Calculated properties

chalcopyrite AgGaTe$_2$; DFT (r2SCAN); formation energy per atom -0.3 eV per atom [experiment: formation enthalpy -119.6 kJ/mol, or -0.3099 eV/atom (298 K, EMF)]
SrSi(BO3)2 [R-3]; G0W0 with spin-orbit coupling; calculated bandgap energy 9.0 eV
ordered Hg$_{0.5}$Zn$_{0.5}$As$_2$ [Pc]; HSEsol; formation energy per atom -0.1 eV per atom
Co$_2$Al$_3$ [I4/mmm]; DFT (r2SCAN) (remark: the magnetic order is undecided); highest magnetic moment on any atom 0.85 μ_B; magnetic polarization J 0.00 T; magnitude of the spin polarisation of the Fermi-level density of states 0.00 %; min(E$_{non}$-FM) − E$_{FM}$ 0.0 meV per magnetic atom
CaAl2Si2 [P-3m1]; DFT (r2SCAN); incompressibility 67 GPa
GaBO$_3$ [R$\bar{3}$c], temperature: 300; Boltzmann equation in PET-MAD, on a structure that the potential relaxed and DFT didn't; relative coherence contribution to the lattice thermal conductivity at 300 K (BTE, machine-learned potential) 2.45 %; four-phonon scattering fraction for heat-carrying phonons at 300 K (BTE, MLIP) 3.4 %; κ-weighted median phonon MFP (MLIP, BTE, 300 K) 29.7 nm; κ$_L$ along a at 300 K (MLIP, BTE) 14.95 W/mK; b-axis lattice thermal conductivity at 300 K (machine-learned interatomic potential, phonon BTE) 14.95 W/mK; κ$_L$ along c at 300 K (MLIP-BTE) 16.27 W/mK
CsW(O$_2$)F$_5$ [Cm]; r²SCAN+rVV10; density ρ 4.95 g/cm3; cohesive energy 4.72 eV per atom
alpha-Ti$_3$SiC$_2$; isotropic Eliashberg theory in r²SCAN; T$_c$ (iso. Eliashberg, r2SCAN) 0.4 K
V$_5$MoN$_6$ [P$\bar{6}$2m]; DFT (r2SCAN); formation energy per atom -1.2 eV per atom
Zr$_8$Re [R$\bar{3}$]; DFT (r2SCAN); mean atomic volume 22 Å^3/atom
ZnIn2Ga2O7 [P63mc], temperature: 300; DFT (r2SCAN); r2SCAN Boltzmann-transport lattice thermal conductivity κ$_l$ along the best-conducting direction at 300 K 20.65 W/mK; average LTC at 300 K excluding isotope scattering, from r2SCAN Boltzmann transport calculations 18.28 W/mK; τ$_{4ph}$⁻¹/τ$_{tot}$⁻¹ for heat-carrying modes (r2SCAN-BTE, T = 300 K) 4.7 %; phonon mean free path at 50% cumulative lattice thermal conductivity at 300 K (BTE, r2SCAN) 90.7 nm; aa component of the lattice thermal conductivity tensor at 300 K (BTE with r2SCAN force constants) 20.65 W/mK; lattice contribution to the thermal conductivity along b at 300 K (Boltzmann transport, r2SCAN meta-GGA) 20.65 W/mK
NiAu$_2$O$_4$ [I4/mmm]; r²SCAN+U; incompressibility 140 GPa
Ni$_3$GaTe$_2$ [R3m]; DFT (r2SCAN); r2SCAN plasma frequency 4.00 eV; 300 K resistivity of 8-nm-wide square nanowires calculated with the r²SCAN functional 22.6 uOhm cm; r2SCAN electron-phonon resistivity at 77 K in the Ziman approximation 3.72 uOhm cm; Drude relaxation time at 300 K (r2SCAN) 14.0 fs; temperature coefficient of the phonon-limited resistivity at 300 K in r2SCAN 0.358 % per K; maximum-to-minimum directional resistivity ratio 39.33
CuRhO2 [P63/mmc]; DFT (r2SCAN); density ρ 7.04 g/cm3; energy above the lowest-energy combination of other phases -36 meV per atom; cohesive energy 4.54 eV per atom
MgSb$_2$Te$_4$ [R$\bar{3}$m]; vdW-DF-cx; mean atomic volume 30 Å^3/atom
Ti$_2$CTe$_2$ [R$\bar{3}$m]; optB86b-vdW; mean atomic volume 19 Å^3/atom